Relaxed structures from a DFT study of one NH3 molecule in amorphous GeO2

They can include metastable forms, forms that only their symmetry keeps from distorting, and reference structures, such as a clean host or a free molecule. Many lattices were held, and may come from another functional. Learned potentials proposed many of the starting structures, and made any amorphous part.

A cell of the film with one added NH3 (36 Ge, 3 H, 1 N and 72 O atoms), relaxed in r2SCAN+rVV10:
112
Lattice="12.3282 -0.2045 -0.2751 -0.2056 11.8077 -0.1257 -0.2774 -0.1251 11.403" pbc="T T T"
H 4.968 5.368 -0.129
O 7.571 10.094 -0.055
O 10.746 0.041 0.067
O 3.464 6.54 0.197
O 0.945 1.56 0.252
O 7.26 1.413 0.354
O 5.748 7.98 0.366
H 6.349 4.673 0.502
Ge 7.426 8.449 0.578
Ge 10.075 4.512 0.69
O 11.211 3.2 0.787
O 0.717 10.688 0.875
Ge 1.334 9.079 0.968
O 0.816 5.719 1.105
O 4.527 2.916 1.195
Ge 4.206 7.823 1.194
O 8.545 3.851 1.288
O 3.067 9.166 1.316
Ge 0.252 2.454 1.605
O 10.494 5.978 1.61
Ge 7.997 2.219 1.726
Ge 10.503 0.198 1.818
O 0.347 8.274 2.216
O 7.99 8.321 2.201
O 10.365 10.345 2.225
Ge -0.159 6.593 2.284
O 9.128 1.083 2.405
O 11.912 1.051 2.443
O 1.53 3.272 2.409
O 4.785 0.291 2.615
Ge 5.034 2.046 2.609
O 4.693 7.522 2.844
O 6.743 2.405 2.918
O 3.041 5.436 2.917
Ge 1.643 4.608 3.547
Ge 8.928 7.873 3.606
O 5.782 5.05 3.715
O 0.276 5.706 3.746
O 5.925 9.89 3.732
Ge 4.361 6.118 3.84
O 10.639 8.201 3.786
Ge 11.083 9.93 3.771
O 8.609 6.165 3.878
O 4.178 2.755 3.959
Ge 4.713 11.136 3.952
O 0.474 10.155 4.281
O 3.232 10.297 4.383
O 1.973 0.923 4.552
Ge 7.113 5.711 4.661
O 10.298 11.173 4.753
O 8.297 8.91 4.896
Ge 2.864 2.357 5.04
Ge 1.777 11.073 4.988
O 1.873 3.8 5.093
O 6.194 7.188 5.101
Ge 6.556 8.929 5.057
O 5.494 0.392 5.345
O 3.603 6.424 5.4
O 7.603 4.653 5.953
Ge 10.771 -0.198 6.545
O 5.918 9.59 6.547
O 3.541 2.077 6.631
O 1.74 10.927 6.735
O -0.066 0.965 6.838
Ge 5.072 1.212 6.823
O 4.932 4.426 6.918
Ge 4.147 5.991 7.009
O 6.54 2.18 7.051
O 9.519 0.86 7.2
Ge 6.574 3.931 7.196
O 10.554 10.024 7.189
O 3.302 8.61 7.348
O 1.114 3.43 7.784
O 9.83 3.74 7.776
O 5.356 7.003 7.817
Ge 5.007 8.726 7.778
Ge 2.026 9.656 7.919
O 2.751 5.778 8.013
O 4.617 0.086 8.087
Ge 0.565 1.827 8.239
O 0.537 8.766 8.179
O 9.173 6.54 8.287
Ge 9.903 2.088 8.405
Ge 11.487 9.44 8.552
O 7.264 4.528 8.71
O 7.984 9.095 8.667
Ge 8.997 4.877 8.829
Ge 2.125 4.377 8.853
O 1.91 1.151 9.053
O 11.504 1.798 9.06
O 7.326 -0.063 9.196
O 5.308 9.493 9.317
Ge 3.37 0.253 9.352
Ge 8.955 7.847 9.432
O 2.58 10.403 9.412
O 5.804 2.418 9.588
Ge 6.922 10.122 9.629
O -0.263 11.135 9.562
O 8.761 2.208 9.742
O 10.553 8.535 9.724
O 3.275 3.56 9.855
O 1 5.204 9.924
Ge 7.192 1.466 10.026
H 5.964 4.805 10.265
O 9.66 4.94 10.446
O 4.007 0.95 10.797
Ge 4.495 2.719 10.827
O 8.135 7.312 10.906
O 0.905 7.947 10.925
N 5.432 4.551 11.106
Ge 1.457 6.283 11.188
Ge -0.142 -0.092 11.327

A cell of the film with one added NH3 (36 Ge, 3 H, 1 N and 72 O atoms), relaxed in r2SCAN+rVV10:
112
Lattice="12.3282 -0.2045 -0.2751 -0.2056 11.8077 -0.1257 -0.2774 -0.1251 11.403" pbc="T T T"
O 7.556 10.101 -0.003
O 10.747 -0.044 0.052
O 3.454 6.494 0.21
O 0.911 1.525 0.251
O 5.734 8.003 0.365
O 7.334 1.531 0.58
Ge 10.052 4.574 0.575
Ge 7.415 8.433 0.57
O 11.198 3.262 0.729
O 0.767 10.671 0.873
Ge 1.344 9.044 0.97
O 4.665 2.992 1.113
O 8.533 3.881 1.087
O 0.786 5.715 1.12
Ge 4.209 7.76 1.19
O 3.072 9.116 1.319
Ge 0.184 2.462 1.554
O 10.45 5.999 1.586
Ge 10.455 0.102 1.8
Ge 8.178 2.346 1.983
Ge 12.124 6.392 2.001
O 0.343 8.265 2.228
O 8.011 8.259 2.182
O 10.484 10.264 2.212
O 8.985 0.788 2.371
O 11.758 1.138 2.425
O 1.48 3.254 2.368
O 4.848 0.348 2.556
Ge 5.121 2.107 2.568
O 2.952 5.474 2.941
O 4.688 7.493 2.855
O 6.764 2.496 3.035
Ge 1.569 4.588 3.513
H 10.239 2.671 3.611
N 9.309 3.098 3.61
H 9.404 4.119 3.64
Ge 8.924 7.837 3.603
O 0.173 5.653 3.727
O 5.952 9.913 3.695
O 4.096 2.769 3.829
O 5.704 5.04 3.798
O 10.638 8.149 3.821
Ge 11.115 9.874 3.795
Ge 4.29 6.116 3.863
O 8.565 6.134 3.917
Ge 4.759 11.183 3.887
O 0.503 10.072 4.344
O 3.276 10.345 4.326
O 1.919 0.9 4.504
H 8.833 2.808 4.469
Ge 7.043 5.725 4.702
O 10.351 11.17 4.74
Ge 2.831 2.34 4.949
O 8.301 8.908 4.871
O 1.805 3.756 5.047
Ge 6.559 8.958 5.036
Ge 1.803 11.06 4.956
O 6.179 7.224 5.128
O 5.54 0.43 5.296
O 3.571 6.424 5.441
O 7.558 4.615 5.949
Ge 10.794 -0.187 6.539
O 3.525 2.058 6.536
O 5.926 9.631 6.524
O 1.808 10.902 6.71
O -0.028 0.958 6.842
Ge 5.058 1.22 6.772
O 4.907 4.449 6.956
O 6.483 2.195 7.138
Ge 4.151 6.032 7.053
O 9.545 0.902 7.167
O 10.553 10.041 7.184
Ge 6.544 3.949 7.252
O 3.345 8.565 7.316
O 9.825 3.757 7.741
O 1.194 3.422 7.811
O 5.402 7.031 7.816
Ge 5.051 8.753 7.775
Ge 2.019 9.567 7.842
O 4.614 0.099 8.048
O 2.781 5.799 8.096
O 0.508 8.724 8.1
Ge 0.584 1.834 8.244
O 9.091 6.608 8.209
Ge 9.895 2.117 8.412
Ge 11.494 9.424 8.527
O 7.286 4.532 8.725
O 7.988 9.227 8.698
Ge 9 4.937 8.772
Ge 2.182 4.369 8.907
O 11.509 1.809 9.04
O 1.941 1.168 9.071
Ge 3.333 0.142 9.268
O 5.311 9.561 9.3
O 2.544 10.312 9.348
O 7.245 0.072 9.376
Ge 8.917 7.901 9.388
O -0.226 11.103 9.553
O 10.551 8.515 9.68
Ge 6.906 10.217 9.694
O 8.803 2.261 9.78
O 5.856 2.584 9.845
O 3.365 3.596 9.936
O 1.021 5.135 9.974
Ge 7.248 1.587 10.276
O 9.774 5.046 10.34
O 3.981 0.753 10.767
Ge 4.38 2.477 10.815
O 8.132 7.341 10.866
O 0.887 7.915 10.925
Ge 1.462 6.256 11.212
Ge -0.345 11.66 11.202

A cell of the film with one added NH3 (36 Ge, 3 H, 1 N and 72 O atoms), relaxed in r2SCAN+rVV10:
112
Lattice="12.3282 -0.2045 -0.2751 -0.2056 11.8077 -0.1257 -0.2774 -0.1251 11.403" pbc="T T T"
O 7.396 9.937 -0.042
O 10.775 0.039 0.123
O 3.504 6.767 0.054
O 0.995 1.538 0.251
O 7.375 1.153 0.457
O 5.889 7.567 0.489
N 4.467 9.85 0.526
Ge 10.048 4.403 0.633
Ge 7.467 8.247 0.589
H 5.442 10.174 0.583
O 11.232 3.134 0.736
O 0.807 10.708 0.907
H 3.876 10.528 1.016
O 4.666 2.952 1.096
O 0.855 5.831 1.136
Ge 1.081 8.998 1.081
O 8.52 3.727 1.179
Ge 4.213 7.973 1.188
Ge 0.295 2.457 1.588
O 10.411 5.802 1.642
Ge 8.027 2.142 1.759
O 12.102 8.101 1.788
Ge 10.561 0.212 1.885
O 2.586 8.626 1.855
Ge 12.045 6.361 1.982
O 8.197 8.407 2.158
O 1.568 3.337 2.336
O 10.414 10.355 2.267
O 9.216 1.121 2.517
O 11.994 1.064 2.458
O 4.761 0.344 2.587
Ge 5.066 2.106 2.583
O 3.084 5.487 2.846
O 6.765 2.377 2.941
O 4.758 7.652 2.855
Ge 1.665 4.694 3.465
Ge 8.947 7.911 3.647
O 5.764 5.096 3.721
O 0.281 5.759 3.724
O 5.977 10.004 3.689
Ge 4.373 6.222 3.776
Ge 11.131 9.913 3.801
O 4.141 2.806 3.876
O 8.601 6.209 3.91
O 10.641 8.222 3.978
Ge 4.765 11.233 3.961
O 0.546 10.126 4.2
O 3.314 10.385 4.443
O 1.961 0.944 4.504
Ge 7.092 5.752 4.66
O 10.412 11.217 4.759
O 8.281 8.981 4.896
Ge 1.791 11.096 4.944
Ge 2.826 2.406 4.962
O 1.848 3.848 5.012
Ge 6.544 8.982 5.007
O 6.186 7.248 5.083
O 5.581 0.539 5.291
O 3.584 6.421 5.351
O 7.574 4.687 5.955
O 5.868 9.649 6.484
Ge 10.811 -0.167 6.559
O 3.508 2.099 6.551
O 1.697 10.91 6.698
Ge 5.064 1.299 6.773
O -0.048 1.036 6.859
O 4.911 4.425 6.902
Ge 4.13 5.993 6.957
O 9.524 0.838 7.227
O 6.49 2.237 7.206
Ge 6.565 4.003 7.232
O 3.289 8.569 7.238
O 10.596 10.059 7.199
O 5.371 7.005 7.724
Ge 4.995 8.713 7.688
O 9.773 3.703 7.76
Ge 1.987 9.568 7.806
O 1.161 3.489 7.854
O 4.602 0.138 8.012
O 2.773 5.801 8.021
O 0.501 8.717 8.132
Ge 0.551 1.901 8.264
O 9.236 6.535 8.266
Ge 9.876 2.076 8.43
Ge 11.514 9.455 8.56
O 7.263 4.569 8.735
O 7.956 9.063 8.666
Ge 8.996 4.881 8.82
Ge 2.184 4.429 8.925
O 1.921 1.21 9.054
O 11.491 1.825 9.083
Ge 3.296 0.18 9.194
O 5.257 9.467 9.245
O 7.202 -0.09 9.26
O 2.568 10.329 9.295
Ge 8.987 7.838 9.407
Ge 6.88 10.06 9.636
O -0.212 11.13 9.594
O 10.545 8.591 9.719
O 8.753 2.147 9.783
O 5.88 2.534 9.907
O 3.407 3.6 9.88
O 1.083 5.224 10.018
Ge 7.207 1.414 10.153
O 9.74 4.86 10.397
O 3.954 0.731 10.725
Ge 4.351 2.46 10.795
O 8.284 7.258 10.905
O 0.806 8.022 10.92
H 3.939 9.734 10.931
Ge 1.505 6.41 11.215
Ge -0.119 -0.113 11.369

A cell of the film with one added NH3 (36 Ge, 3 H, 1 N and 72 O atoms), relaxed in r2SCAN+rVV10:
112
Lattice="12.3282 -0.2045 -0.2751 -0.2056 11.8077 -0.1257 -0.2774 -0.1251 11.403" pbc="T T T"
O 7.599 10.134 -0.124
O 10.769 0.085 0.005
O 3.494 6.552 0.142
O 0.995 1.558 0.186
O 5.733 8.116 0.317
O 7.404 1.325 0.366
Ge 7.429 8.485 0.508
Ge 10.109 4.537 0.611
O 11.265 3.231 0.715
O 0.72 10.68 0.84
Ge 1.332 9.066 0.948
O 4.708 2.95 1.046
O 0.85 5.731 1.053
O 8.588 3.88 1.213
Ge 4.224 7.81 1.152
O 3.058 9.138 1.326
Ge 0.303 2.479 1.531
O 10.486 6.034 1.492
Ge 8.05 2.272 1.697
Ge 10.52 0.267 1.757
O 8.017 8.335 2.123
Ge -0.166 6.575 2.22
O 0.322 8.262 2.177
O 10.313 10.411 2.166
O 1.612 3.26 2.332
O 11.973 1.061 2.36
O 9.22 1.205 2.423
O 4.798 0.35 2.528
Ge 5.097 2.099 2.539
O 4.743 7.499 2.797
O 6.789 2.438 2.89
O 2.997 5.501 2.892
Ge 1.617 4.61 3.473
Ge 8.944 7.912 3.539
O 0.102 5.489 3.585
O 5.921 9.912 3.643
O 5.812 5.047 3.679
Ge 11.058 10.011 3.696
O 4.17 2.827 3.826
Ge 4.377 6.095 3.783
O 8.652 6.203 3.838
O 10.649 8.276 3.755
Ge 4.731 11.176 3.858
O 0.463 10.272 4.115
O 3.245 10.355 4.317
O 1.996 0.977 4.485
Ge 7.15 5.727 4.6
O 10.316 11.25 4.71
O 8.309 8.984 4.801
Ge 1.769 11.125 4.889
Ge 2.895 2.408 4.953
O 1.883 3.829 5.032
Ge 6.57 8.957 4.971
O 6.264 7.212 5.065
H 2.085 8.195 5.082
O 5.538 0.46 5.224
N 1.284 7.583 5.183
H 0.418 8.105 5.233
O 3.725 6.383 5.387
O 7.641 4.629 5.867
H 1.397 7.013 6.016
O 5.911 9.626 6.45
Ge 10.808 -0.152 6.505
O 3.592 2.108 6.533
O 1.704 10.869 6.629
Ge 5.109 1.228 6.728
O -0.019 1 6.795
O 5.001 4.405 6.918
Ge 4.26 5.984 7.001
O 6.555 2.168 7.116
O 10.609 10.061 7.124
O 9.561 0.893 7.187
Ge 6.652 3.932 7.155
O 3.35 8.556 7.231
O 9.904 3.773 7.732
Ge 5.047 8.746 7.706
Ge 1.992 9.529 7.74
O 1.211 3.442 7.768
O 5.447 7.036 7.782
O 4.622 0.072 7.957
O 2.843 5.77 7.987
O 0.493 8.7 8.105
Ge 0.609 1.851 8.2
O 9.187 6.593 8.217
Ge 9.947 2.131 8.381
Ge 11.506 9.46 8.506
O 7.983 9.173 8.596
O 7.344 4.512 8.654
Ge 9.052 4.925 8.765
Ge 2.208 4.389 8.851
O 1.992 1.186 8.982
O 11.555 1.824 9.024
O 7.24 0.027 9.164
Ge 3.341 0.11 9.176
O 5.306 9.559 9.229
O 2.538 10.291 9.238
Ge 8.94 7.904 9.357
O -0.211 11.143 9.519
Ge 6.917 10.191 9.574
O 8.801 2.239 9.713
O 10.536 8.594 9.672
O 5.85 2.584 9.791
O 3.35 3.614 9.932
O 1.059 5.222 9.877
Ge 7.232 1.53 10.055
O 9.747 4.966 10.364
O 4.001 0.718 10.678
Ge 4.358 2.447 10.746
O 8.126 7.354 10.821
O 0.91 7.959 10.885
Ge 1.5 6.306 11.149
Ge -0.117 -0.091 11.291

A cell of the film with one added NH3 (36 Ge, 3 H, 1 N and 72 O atoms), relaxed in r2SCAN+rVV10:
112
Lattice="12.3282 -0.2045 -0.2751 -0.2056 11.8077 -0.1257 -0.2774 -0.1251 11.403" pbc="T T T"
O 7.566 10.033 -0.051
Ge 0.044 11.684 0.009
O 10.834 -0.077 0.18
O 3.5 6.387 0.189
O 5.885 7.784 0.251
O 1.01 1.456 0.373
O 7.322 1.148 0.476
Ge 7.502 8.365 0.548
Ge 10.003 4.342 0.616
O 11.183 3.061 0.739
O 3.269 9.159 0.949
Ge 4.304 7.749 1.003
O 4.644 3.024 1.116
O 0.793 5.661 1.111
O 0.885 10.614 1.112
O 8.465 3.709 1.177
Ge 1.429 8.945 1.203
Ge 0.244 2.406 1.645
O 10.35 5.737 1.633
O 12.119 8.038 1.577
Ge 7.964 2.135 1.777
Ge 10.499 0.192 1.902
Ge 11.98 6.337 1.864
O 8.022 8.305 2.195
O 10.282 10.362 2.375
O 11.92 1.03 2.524
O 9.163 1.119 2.522
O 1.483 3.291 2.453
O 4.7 0.4 2.604
Ge 5.013 2.147 2.599
O 4.702 7.511 2.721
O 2.975 5.532 2.912
O 6.717 2.39 2.97
H 2.204 7.412 3.104
N 1.986 8.415 3.086
H 2.803 8.936 3.417
Ge 1.562 4.693 3.514
Ge 8.929 7.907 3.632
O 5.796 5.039 3.695
O 0.228 5.831 3.682
H 1.207 8.598 3.722
O 5.814 9.935 3.697
Ge 4.397 6.133 3.761
O 4.085 2.861 3.894
O 8.636 6.202 3.936
Ge 10.996 9.981 3.919
Ge 4.696 11.259 3.941
O 10.621 8.246 3.966
O 0.408 10.234 4.424
O 3.18 10.497 4.425
O 1.851 1.058 4.613
Ge 7.115 5.726 4.646
O 8.243 8.999 4.851
O 10.239 11.228 4.899
Ge 2.805 2.481 5.03
O 6.179 7.223 5.007
Ge 6.507 8.972 4.995
O 1.835 3.933 5.09
Ge 1.703 11.228 5.071
O 5.533 0.499 5.321
O 3.622 6.476 5.324
O 7.597 4.654 5.932
O 5.894 9.624 6.499
O 3.516 2.118 6.592
Ge 10.763 -0.188 6.689
Ge 5.05 1.272 6.809
O 4.935 4.451 6.808
O 1.758 10.956 6.802
O -0.062 0.959 6.944
Ge 4.145 6.011 6.936
O 6.476 2.225 7.212
Ge 6.566 3.985 7.204
O 3.322 8.586 7.258
O 10.624 10.037 7.313
O 9.504 0.826 7.373
O 5.383 7.003 7.726
Ge 5.027 8.72 7.733
O 1.185 3.406 7.819
O 9.777 3.689 7.799
Ge 2.032 9.578 7.879
O 2.77 5.767 7.967
O 4.6 0.136 8.065
O 0.551 8.707 8.172
Ge 0.571 1.844 8.328
O 9.2 6.544 8.263
Ge 9.898 2.09 8.534
O 7.248 4.569 8.706
O 8.017 9.122 8.682
Ge 11.572 9.417 8.652
Ge 8.977 4.889 8.816
Ge 2.192 4.385 8.868
O 1.944 1.19 9.137
O 11.523 1.83 9.15
O 7.206 -0.036 9.252
Ge 3.327 0.153 9.295
O 5.313 9.479 9.273
Ge 9.002 7.855 9.411
O 2.604 10.308 9.367
Ge 6.916 10.116 9.644
O -0.134 11.048 9.74
O 3.434 3.615 9.843
O 10.605 8.485 9.754
O 8.771 2.166 9.883
O 5.902 2.596 9.944
O 1.054 5.156 9.945
Ge 7.199 1.442 10.186
O 9.712 4.854 10.399
O 4.001 0.772 10.782
Ge 4.362 2.501 10.813
O 8.278 7.283 10.908
O 0.974 7.91 11.045
Ge 1.491 6.242 11.223
